First-principles data

- aluminium nitride, Hf–Sc complex (Hf_{Al}–Sc_{Al}), ground-state structure at each charge state q: DFT-HSE06 (remark: not checked against measurements) change in defect formation energy at -1.5% volumetric strain under hydrostatic deformation, charge state 0 335 meV, change in defect formation energy at +1.5% volumetric strain under hydrostatic deformation, charge state 0 -325 meV, formation energy at -2% (001) biaxial strain relative to the unstrained crystal, q = 0 701 meV, formation energy at +2% (001) biaxial strain relative to the unstrained crystal, q = 0 -758 meV, formation energy at -1% strain under [100] uniaxial stress relative to the unstrained crystal, charge state 0, energetically most favourable orientation 109 meV, formation energy at +1% strain under [100] uniaxial stress relative to the unstrained crystal, charge state 0, energetically most favourable orientation -146 meV
- interstitial H in amorphous In-Ga-Zn oxide (In:Ga:Zn = 2:3:1), 174-atom sample no. 3: r²SCAN + transition-state theory (remark: a learned potential made the glass; not checked against measurements) kinetic isotope effect for diffusion, D_H/D_D, at 100 °C 3.7, kinetic isotope effect for diffusion, D_H/D_D, at 300 °C 1.9, kinetic isotope effect for diffusion, D_H/D_D, at 400 °C 1.7